Calculated properties

According to r²SCAN, ScB3O6 [R3] has a magnetic moment per atom of 0.00 μ_B/atom. At the r²SCAN level, orthorhombic Fe2Ni [Pnma, orthorhombic] shows a formation energy of -0.03 eV per atom.